Simulation summary

At the HSE06+D3(BJ) level, triclinic C32H34N2O2S2 (space group P-1, #2) (under 1.5 GPa) (remark: doubtful: the cell isn't fully relaxed) shows a lowest optical-branch frequency at the BZ center (negative for an imaginary mode) of 40.74 1/cm.
According to DFT (PBEsol), cubic LiNi3C (space group Pm-3m, #221) has a lowest optical-branch frequency at the BZ center (negative for an imaginary mode) of 138.0 1/cm.
At the PET-MAD-S 1.6 (machine-learned potential) level, Nb8Ru (space group I4/mmm) shows a lowest optical-branch frequency at the BZ center (negative for an imaginary mode) of 105.9 1/cm.
At the hybrid DFT (HSE06) level, orthorhombic Pt3Cu3Ga2 (space group Pmmm, #47) shows a lowest optical-branch frequency at the BZ center (negative for an imaginary mode) of 67.36 1/cm.
According to PET-MAD-S 1.6 (machine-learned potential), rhombohedral Hf2Pb2C (space group R-3m, #166) has a lowest optical-branch frequency at the BZ center (negative for an imaginary mode) of 17.18 1/cm.
At the SevenNet-0 (machine-learned potential) level, rhombohedral CaReF6 (space group R-3m, #166) shows a lowest optical-branch frequency at the BZ center (negative for an imaginary mode) of -70.80 1/cm.
According to DFT (PBEsol), Ag4Pb (space group C2/m) has a lowest optical-branch frequency at the BZ center (negative for an imaginary mode) of 56.99 1/cm.
At the PET-OMat-S (machine-learned potential) level, Ca2MoRuO6 (space group C2/m) (remark: doubtful: it relaxed to a cell whose proportions differ from the given one's by over 8%) shows a lowest optical-branch frequency at the BZ center (negative for an imaginary mode) of -295.8 1/cm.
At the PET-OMat-S+D3(BJ) (machine-learned potential) level, monoclinic C10H2Cl2O2S2 (space group P2_1/c, #14) shows a lowest optical-branch frequency at the BZ center (negative for an imaginary mode) of 22.21 1/cm.
According to DFT (PBEsol), monoclinic Fe7Si2O12 (space group C2/c, #15) has a lowest optical-branch frequency at the BZ center (negative for an imaginary mode) of -38.28 1/cm.
At the vdW-DF level, rhombohedral Sr2AuO2I (space group R-3m, #166) shows a lowest optical-branch frequency at the BZ center (negative for an imaginary mode) of 50.65 1/cm.
At the SevenNet-l3i5 (machine-learned potential) level, PdSi3P4 (space group I-42m) shows a lowest optical-branch frequency at the BZ center (negative for an imaginary mode) of 56.15 1/cm.
At the PET-OMat-S (machine-learned potential) level, orthorhombic W2ZrPd4Ge2Si2 (space group Immm, #71) shows a lowest optical-branch frequency at the BZ center (negative for an imaginary mode) of 75.71 1/cm.
According to PET-OMat-S (machine-learned potential), tetragonal Y2Mn3NiSi4 (space group P-4m2, #115) has a lowest optical-branch frequency at the BZ center (negative for an imaginary mode) of 120.5 1/cm.
According to DFT (PBEsol), In2SbAl2P5 (space group I-4m2) has a lowest optical-branch frequency at the BZ center (negative for an imaginary mode) of -49.63 1/cm.
At the DFT (r2SCAN) level, hexagonal LaCuGa (space group P6_3/mmc, #194) (remark: doubtful: it relaxed to a cell whose proportions differ from the given one's by over 8%) shows a lowest optical-branch frequency at the BZ center (negative for an imaginary mode) of 62.11 1/cm.
At the PET-OMAD-S (machine-learned potential) level, tetragonal YSc2Sb3 (space group I4/mmm, #139) shows a lowest optical-branch frequency at the BZ center (negative for an imaginary mode) of 56.18 1/cm.
At the BEEF-vdW level, SnGeSi4N8 (space group I-4) shows a lowest optical-branch frequency at the BZ center (negative for an imaginary mode) of 148.4 1/cm.
According to DFT (PBEsol), YGaAl2N4 (space group C2/m) has a lowest optical-branch frequency at the BZ center (negative for an imaginary mode) of 115.9 1/cm.
At the PET-MAD-S 1.6+D3(BJ) (machine-learned potential) level, C4H4GaI3N2 (space group P-1) (at 6 GPa) shows a lowest optical-branch frequency at the BZ center (negative for an imaginary mode) of 34.66 1/cm.
At the hybrid DFT (HSE06) level, MgScS2 (space group R-3m) shows a lowest optical-branch frequency at the BZ center (negative for an imaginary mode) of 204.0 1/cm.
At the MACE-MPA-0 (machine-learned potential) level, trigonal Ni2AuIn2 (space group P3m1, #156) shows a lowest optical-branch frequency at the BZ center (negative for an imaginary mode) of 76.12 1/cm.
According to EAM (force field), Ti3MoCo4 (space group R-3m) has a lowest optical-branch frequency at the BZ center (negative for an imaginary mode) of 109.0 1/cm.
According to DFT (PBEsol), trigonal BaZn2Bi2 (space group P-3m1, #164) has a lowest optical-branch frequency at the BZ center (negative for an imaginary mode) of 25.79 1/cm.